DFT results

Q: What does DFT (PBEsol) give for RuSbAs (P21/c)?
A: The calculated minimum direct band gap is 0.519 eV.

Task: estimate the DFT (r2SCAN) result for orthorhombic GaAlNAs (110) (#17) (7.1 Å film).
Answer: calculated minimum direct band gap 1.318 eV

Task: estimate the HISS+SOC result for a sheet of Al2Te5 (C2/m) (3 layers).
Answer: calculated minimum direct band gap 1.864 eV

Task: estimate the HISS result for monoclinic LiTlHgTe$_{2}$ (001) (#12) (9.1 Å film).
Answer: calculated minimum direct band gap 2.275 eV

Q: What does SCAN+rVV10 give for monoclinic LaCN$_{2}$F (110) (#11) (12.6 Å film)?
A: The calculated minimum direct band gap is 3.558 eV.

Task: estimate the hybrid DFT (HSE06) result for tetragonal Si$_{3}$Ge$_{2}$Sn (100) (#119) (8.0 Å film, hydrogen-capped).
Answer: calculated minimum direct band gap 1.338 eV and surface formation energy with respect to the bulk and H$_{2}$ molecules 0.177 J m-2

Q: What does hybrid DFT (HSE06) give for trigonal ordered BeHg$_{0.5}$Zn$_{0.5}$Te$_{2}$ (11$\bar{2}$0) (#156) (4.2 Å film)?
A: The calculated minimum direct band gap is 3.307 eV.

Q: What does DFT (r2SCAN) give for a (100) film of TlInSe (about 11 Å thick (on the ordered crystal's own axes), with Ag for the outermost Tl)?
A: The calculated minimum direct band gap is 0.701 eV.